ordered As2Se2.5S0.5, freestanding sheet / LDA (remark: doubtful: it relaxed to a cell whose proportions differ from the given one's by over 8%) / calculated band gap: 1.29 eV
AlB2-type YB2, B-site C (C(B)), 1 in 16 / PW91 / electronic DOS in a window of about ±0.4 eV centered on the Fermi energy: 0.311 states/eV per atom
trigonal Ti3O (space group P-31c), O-site F (F(O)) (site 1 of 2), 1 in 12 / r2SCAN / unit-cell edge length a: 5.136 angstrom / c-axis length: 9.497 angstrom / average bond length at the dopant site (6 nearest neighbors): 2.195 angstrom / relative variation of the volume per atom: 0.428 %
monoclinic BiSbSe2Te (space group P2/m), freestanding sheet, 1 layer / LDA / VBM depth below vacuum: 5.69 eV
orthorhombic TiSi (space group Cmmm) / PBEsol / atomic volume: 14.1 Å^3/atom
monoclinic WMoIrCo2Cu3 (space group Pm) / r2SCAN / mean nearest-neighbour (NN) distance of cobalt for a coordination number of 12: 2.611 angstrom / mean nearest-neighbour (NN) distance of copper for a coordination number of 12: 2.622 angstrom
monoclinic Nb3CoNi7 (space group Cm) / MACE-MPA-0 (machine-learned potential) / atomic volume: 12.7 Å^3/atom
orthorhombic NbMoAs2 (space group Imm2), (100) face, 5.0 Å film / LDA / electronic DOS in a window of about ±0.2 eV centered on the Fermi energy: 0.446 states/eV per atom
monoclinic KAgO2 (space group P21/c), (010) face, 3.7 Å film / HSE06@PBE / EA: 2.31 eV
cubic Fe (space group Fm-3m), (001) face, 8.5 Å film / LDA (remark: doubtful) / electronic DOS in a window of about ±0.2 eV centered on the Fermi energy: 2.177 states/eV per atom
triclinic GeCO4 (space group P1) / MACE-MPA-0 (machine-learned potential) / formation energy per atom: -1.37 eV per atom
Li, (110) thin film, about 10 Å thick, with Pb for the outermost Li / r2SCAN / electronic DOS in a window of about ±0.2 eV centered on the Fermi energy: 0.428 states/eV per atom
monoclinic InGaAl4As6 (space group P2) / r2SCAN / unit-cell edge length a: 5.751 angstrom / lattice parameter b: 5.751 angstrom / c-axis length: 9.063 angstrom
orthorhombic Ti2HfCN2 (space group Imm2), neutral C vacancy (V(C)), 30-atom cell / PBEsol / electronic DOS in a window of about ±0.4 eV centered on the Fermi energy: 0.351 states/eV per atom
orthorhombic ordered Si0.5Ge0.5O2 (space group Cmmm), (100) face, 6.1 Å film / PW91 / VBM depth below vacuum: 8.24 eV
HfTiS3Se (space group P3m1), neutral Se vacancy, 24-atom cell / HSE06 (remark: doubtful: the moment doesn't fit the electron count, so bands are partly filled on this k-mesh) / calculated maximum gap around the Fermi energy: 0.205 eV / calculated occupied-unoccupied gap: 0.000 eV / total magnetic moment per cell: 1.5 Bohr magnetons / maximum site-projected spin moment: 0.246 Bohr magnetons
rhombohedral Sb2Te3 (space group R-3m), freestanding sheet, 2 layers / HSE06 / VBM depth below vacuum: 4.78 eV
cubic Li2AgPb (space group F-43m), (110) face, 7.0 Å film / LDA / electronic DOS in a window of about ±0.2 eV centered on the Fermi energy: 0.442 states/eV per atom
monoclinic ordered Ga0.25Al0.75 (space group P21/m), (100) face, 13.3 Å film / PBEsol+D3(BJ) / calculated band gap: 0.00 eV
orthorhombic AlAs (space group Cmc21), Al-site Sn (Sn(Al)), under -1% of biaxial strain in the (10-10) plane, 1 in 16 / PBEsol / unit-cell edge length a: 3.971 angstrom / lattice parameter b: 7.080 angstrom / c-axis length: 6.527 angstrom / average bond length at the dopant site (4 nearest neighbors): 2.658 angstrom / relative variation of the volume per atom: 1.321 %
AuCuSn2 (space group P-3m1), (10-10) surface, 7.3 Å film / WC / E_vac − EF: 4.17 eV
tetragonal ThOS (space group P4/nmm), (100) face, 3.9 Å film / r2SCAN / avg. NN distance rNN: 2.468 angstrom / film thickness measured between the outermost atomic centers: 3.012 angstrom / minimum atomic pair distance r_min: 2.304 angstrom
Pb3Sn, (0001) film, about 11 Å thick, with In for the outermost Pb / LDA (remark: doubtful) / E_vac − EF: 4.45 eV
VSiC2 (space group R3m), (11-20) surface, 6.2 Å film / PBEsol / E_vac − EF: 4.58 eV
tetragonal ordered AlP0.2As0.8 (space group I-4), (100) face, 8.9 Å film / HSE06@PBE / calculated band gap: 0.45 eV
NaSnN (space group P63mc) / PBEsol / formation energy per atom: -0.18 eV per atom
tetragonal ordered Ga0.2Al0.8As (space group I-4) / MACE-MPA-0+D3(BJ) (machine-learned potential) / atomic volume: 22.8 Å^3/atom
TaPbS2 (space group P63/mmc), (11-20) surface, 8.4 Å film / PBE / E_surf: 1.04 J m-2
diamond cubic Si (space group Fd-3m), (111) surface, 15.7 Å film, hydrogen-capped / PBE / EA: 3.84 eV
hexagonal ordered MgS0.5Te0.5 (space group P-6m2) / PBE / unit-cell edge length a: 3.943 angstrom / c-axis length: 6.611 angstrom / volumetric mass density: 3.885 g/cm^3 / avg. NN distance rNN: 2.777 angstrom / mean nearest-neighbour (NN) distance of sulfur for a coordination number of 6: 2.739 angstrom
tetragonal YSc3InN5 (space group I4mm), (110) face, 4.6 Å film / r2SCAN / VBM depth below vacuum: 3.35 eV
hexagonal KNbSe2 (space group P63/mmc), Se-site Br (Br(Se)), under -2% of biaxial strain in the (0001) plane, 1 in 16 / PBE / unit-cell edge length a: 3.553 angstrom / c-axis length: 16.66 angstrom / average bond length at the dopant site (3 nearest neighbors): 2.735 angstrom / relative variation of the volume per atom: 0.908 %